First-principles data

DFT-r2SCAN gives LiCaLuMg3N4 in No. 7 a magnetic moment of 0.00 μB per atom.
r2SCAN+rVV10 predicts that BaSnSeS in No. 14 has a magnetic moment of 0.00 μB per atom.